First-principles data

C2H7N3S2 (P-1) | rVV10 | conduction-band effective mass: 1.77 m₀
Na2LiWO3F3 (R3) | r2SCAN meta-GGA | conduction-band effective mass: 3.43 m₀
calcium palladium oxide CaPdO3 (P6_3/mmc, No. 194), external pressure of 12 GPa | HSE06 hybrid DFT | conduction-band effective mass: 0.79 m₀
C10H6F6N2O2 (P-1), at 2 GPa | r²SCAN+D4 | conduction-band effective mass: 1.90 m₀